α-quartz SiO2 (P3221), Sn on Si's site next to a vacancy of O, charge +2 by r2SCAN → Bader charge of one O atom 2.4 Å from the defect center -1.36 e, Bader charge of one O atom 2.7 Å from the defect center -1.60 e, partial charge q from Bader analysis of one O atom 2.9 Å away from the defect center, the lower in signed value of 2 types there -1.60 e, net Bader charge of one oxygen atom located 2.9 Å from the center of the defect, for the higher-valued of 2 kinds of site there -1.41 e, Bader charge of one Si atom 2.9 Å from the defect center 3.21 e, Bader charge of one O atom 3.0 Å from the defect center -1.61 e